1. Ga4 Zn1 [P4/mmm]: r2SCAN 400–700 nm absorption cross section per volume of a sphere in water in the small-particle limit 5.8 μm²/μm³, 700–1350 nm absorption cross section per volume of a sphere in water in the small-particle limit 1.8 μm²/μm³
2. Ag3 Cu2 Sc3 [P-62m]: r2SCAN 400–700 nm absorption cross section per volume of a sphere in water in the small-particle limit 26 μm²/μm³, 700–1350 nm absorption cross section per volume of a sphere in water in the small-particle limit 6.5 μm²/μm³
3. YMgAl [P63/mmc]: r2SCAN 400–700 nm absorption cross section per volume of a sphere in water in the small-particle limit 12 μm²/μm³, 700–1350 nm absorption cross section per volume of a sphere in water in the small-particle limit 3.8 μm²/μm³
4. In2 Ni3 Sn1 [P6/mmm]: r2SCAN 400–700 nm absorption cross section per volume of a sphere in water in the small-particle limit 21 μm²/μm³, 700–1350 nm absorption cross section per volume of a sphere in water in the small-particle limit 4.0 μm²/μm³
5. DyPt8P2 [C2/m]: r2SCAN 400–700 nm absorption cross section per volume of a sphere in water in the small-particle limit 16 μm²/μm³, 700–1350 nm absorption cross section per volume of a sphere in water in the small-particle limit 4.6 μm²/μm³
6. Ag1 Sb4 Te7 [P-3m1]: r2SCAN+rVV10 400–700 nm absorption cross section per volume of a sphere in water in the small-particle limit 7.3 μm²/μm³, 700–1350 nm absorption cross section per volume of a sphere in water in the small-particle limit 1.9 μm²/μm³
7. Au4 Pd4 Ti1 [I4/mmm]: r2SCAN 400–700 nm absorption cross section per volume of a sphere in water in the small-particle limit 12 μm²/μm³, 700–1350 nm absorption cross section per volume of a sphere in water in the small-particle limit 3.1 μm²/μm³
8. Cu1 Ga1 Sc1 Ti1 [F-43m]: r2SCAN 400–700 nm absorption cross section per volume of a sphere in water in the small-particle limit 17 μm²/μm³, 700–1350 nm absorption cross section per volume of a sphere in water in the small-particle limit 5.9 μm²/μm³